r2SCAN predicts that Ba<sub>2</sub>CaIn<sub>2</sub>Sb<sub>4</sub> [No. 12] has a lattice parameter a of 17.13 Å, a b of 4.750 Å, a unit-cell parameter c of 8.083 Å, a density ρ of 5.516 g/cc, a mean NN distance of 3.061 Å and a cell angle beta (conventional cell) of 109.2 °.
r2SCAN+D3(BJ) gives a two-dimensional crystal of CdBr<sub>2</sub> (two layers, turned 180°, Br over Br) a lattice parameter a of 3.983 Å, a mean NN distance of 2.788 Å, a vertical distance between the top and bottom atoms of 10.15 Å and a centre-to-centre interlayer spacing of 6.990 Å.
As measured, SnO2 (P42/mnm) has a = 4.718, c = 3.161 Å (cassiterite) and a density of 6.95 g/cm³ (cassiterite, single crystal). HSE06 gives rutile SnO2 [P42/mnm] a lattice parameter a of 4.760 Å, a unit-cell parameter c of 3.193 Å, a density ρ of 6.920 g/cc, a mean NN distance of 2.060 Å and an average nearest-neighbor distance around Sn (CN = 6) of 2.062 Å.
PBEsol predicts that TiMnCoGa [No. 216] has a lattice parameter a of 5.799 Å, a density ρ of 7.884 g/cc, a mean NN distance of 2.511 Å and an average nearest-neighbor distance around Ti (CN = 8) of 2.511 Å.
r2SCAN+rVV10 gives a two-dimensional crystal of SnZnS<sub>2</sub> (two layers, parallel, S over S) a lattice parameter a of 3.789 Å, a mean NN distance of 2.429 Å, a vertical distance between the top and bottom atoms of 12.37 Å and a centre-to-centre interlayer spacing of 7.789 Å.
In the lab, CdSe (F-43m) shows a = 6.081 Å (cubic) and a density of 5.7 g/cm³ (zincblende, 300 K). r2SCAN gives zinc-blende CdSe [F-43m] a lattice parameter a of 6.138 Å, a density ρ of 5.497 g/cc, a mean NN distance of 2.658 Å and an average nearest-neighbor distance around Cd (CN = 4) of 2.658 Å.
HSE06 gives MgGeAs2 [I-42d] a lattice parameter a of 5.955 Å, a unit-cell parameter c of 11.11 Å, a density ρ of 4.162 g/cc, a mean NN distance of 2.480 Å and an average nearest-neighbor distance around As (CN = 4) of 2.525 Å.
r2SCAN predicts that BaTiS3 [Pm-3m] has a lattice parameter a of 4.820 Å, a density ρ of 4.173 g/cc, a mean NN distance of 2.609 Å and an average nearest-neighbor distance around Ba (CN = 12) of 3.408 Å.
Measurements on Fe3Al (DO3, Fm-3m) find a density of 6720 kg/m³ (nominal Fe3Al, alloy listed with about 2.5 wt% Cr and 1 wt% Nb). PBEsol gives Fe<sub>3</sub>Al [No. 223] a lattice parameter a of 4.525 Å, a density ρ of 6.970 g/cc, a mean NN distance of 2.329 Å and an average nearest-neighbor distance around Al (CN = 12) of 2.530 Å.
r2SCAN predicts that BaGa<sub>3</sub>Si [No. 107] has a lattice parameter a of 4.647 Å, a unit-cell parameter c of 10.14 Å, a density ρ of 5.681 g/cc, a mean NN distance of 2.750 Å and an average nearest-neighbor distance around Si (CN = 5) of 2.614 Å.
r2SCAN+D3(BJ) gives a two-dimensional crystal of Ni<sub>2</sub>SnTe<sub>2</sub> a lattice parameter a of 3.788 Å, a mean NN distance of 2.548 Å and a vertical distance between the top and bottom atoms of 5.316 Å.
HSE06+D3 predicts that a two-dimensional crystal of LaFI<sub>2</sub> (two layers, turned 180°, I over F) has a lattice parameter a of 4.288 Å, a mean NN distance of 2.899 Å, a vertical distance between the top and bottom atoms of 12.45 Å and a centre-to-centre interlayer spacing of 8.013 Å.
r2SCAN predicts that Ti<sub>2</sub>CoSb [No. 11] has a lattice parameter a of 5.394 Å, a b of 3.648 Å, a unit-cell parameter c of 7.223 Å, a density ρ of 6.765 g/cc, a mean NN distance of 2.439 Å and a cell angle beta (conventional cell) of 107.3 °.
HSE06 predicts that AlVO<sub>4</sub> [No. 227] has a lattice parameter a of 8.046 Å, a density ρ of 3.620 g/cc, a mean NN distance of 1.717 Å and an average nearest-neighbor distance around V (CN = 4) of 1.704 Å.
r2SCAN predicts that InGaAl2Sb4 [No. 16] has a lattice parameter a of 3.186 Å, a b of 7.808 Å, a unit-cell parameter c of 7.892 Å, a density ρ of 6.137 g/cc, a mean NN distance of 2.833 Å and an average nearest-neighbor distance around Sb (CN = 6) of 2.988 Å.
r2SCAN gives WRh<sub>2</sub>Co [No. 40] a lattice parameter a of 4.295 Å, a b of 9.307 Å, a unit-cell parameter c of 5.344 Å, a density ρ of 13.95 g/cc, a mean NN distance of 2.607 Å and an average nearest-neighbor distance around Rh (CN = 12) of 2.668 Å.
PBEsol gives Co3Ni [P4/mmm] a lattice parameter a of 2.442 Å, a unit-cell parameter c of 6.974 Å, a density ρ of 9.404 g/cc, a mean NN distance of 2.442 Å and an average nearest-neighbor distance around Ni (CN = 12) of 2.456 Å.
r2SCAN+D3(BJ) gives a two-dimensional crystal of Ga<sub>2</sub>TeSe (two layers, turned 180°, Se over Ga) a lattice parameter a of 3.917 Å, a mean NN distance of 2.496 Å, a vertical distance between the top and bottom atoms of 13.12 Å and a centre-to-centre interlayer spacing of 8.278 Å.
r2SCAN gives ZrTiNi<sub>4</sub> [No. 65] a lattice parameter a of 4.467 Å, a b of 7.987 Å, a unit-cell parameter c of 4.440 Å, a density ρ of 7.838 g/cc, a mean NN distance of 2.570 Å and an average nearest-neighbor distance around Ni (CN = 10) of 2.607 Å.
r2SCAN predicts that ZrMnCoPb [No. 216] (remark: not the ground state) has a lattice parameter a of 6.515 Å and an average nearest-neighbor distance around Pb (CN = 8) of 2.821 Å.
PBEsol gives Ta<sub>3</sub>Ni<sub>2</sub> [No. 139] a lattice parameter a of 3.148 Å, a unit-cell parameter c of 14.96 Å, a density ρ of 14.79 g/cc, a mean NN distance of 2.632 Å and an average nearest-neighbor distance around Ni (CN = 9) of 2.588 Å.
HSE06+D3 predicts that a two-dimensional crystal of GaTeSiAs (two layers, parallel, Te over Te) has a lattice parameter a of 3.850 Å, a mean NN distance of 2.453 Å, a vertical distance between the top and bottom atoms of 13.10 Å and a centre-to-centre interlayer spacing of 8.346 Å.
HSE06 gives wurtzite-derived Zn<sub>2</sub>SbN<sub>3</sub> [No. 36] a lattice parameter a of 10.03 Å, a b of 5.772 Å, a unit-cell parameter c of 5.395 Å, a density ρ of 6.267 g/cc, a mean NN distance of 1.992 Å and an average nearest-neighbor distance around Zn (CN = 4) of 2.060 Å.
r2SCAN+D3(BJ) gives a sheet of Ti2PSe2 (two layers, parallel, Se over Ti) a lattice parameter a of 3.502 Å, a mean NN distance of 2.501 Å, a vertical distance between the top and bottom atoms of 15.02 Å and a centre-to-centre interlayer spacing of 9.073 Å.